Computed values

r²SCAN on r²SCAN+rVV10 geometries gives intact adsorbed SiCl3 on bare Cu(111) (coverage 1.14 per nm²) a work function after adsorption of 5.13 eV.
r²SCAN on r²SCAN+rVV10 geometries gives intact adsorbed MoOCl4 on bare Co(0001) (coverage 1.19 per nm²) (remark: at best metastable, as a reacted form is lower) a work function after adsorption of 5.46 eV.
r²SCAN on r²SCAN+rVV10 geometries predicts that intact adsorbed AlEt3 on uncovered, distorted (100) face of TaN in its cubic phase (at a coverage of 0.65/nm²) (remark: the thin slab distorts; the surface is metastable, as it has a lower form) has a work function after adsorption of 3.10 eV.